Calculated properties

formula  space group  theory  remark  formation enthalpy [eV atom⁻¹]
CdKSbBr3Cl3  P1  PET-OMAD-S (machine-learned potential)  -  -1.15
AlZn2Ag4  Cmmm  PBEsol  -  -0.01
CuPt2W  Pmmm  r²SCAN  -  -0.19
CuYOTe  P4/nmm  LAK  doubtful: it includes the strain energy of another functional's geometry  -2.00
Sr2Se3  I4_1md  SOGGA  -  -1.51
α-Zn2V2O7  C2/c  LDA  doubtful: it includes the strain energy of another functional's geometry  -2.30
Zr2Hf  P-6m2  vdW-DF3-opt1  -  0.03
ScInN2  R-3m  PBEsol  -  -0.95
VCsTeSe2  P-1  LDA  -  -0.72
LaCa2P2  R-3m  rVV10  -  -1.16
MgSr2S3  P-3m1  vdW-DF-C09  -  -2.25
Sn11C  P3m1  r2SCAN+SOC  -  0.35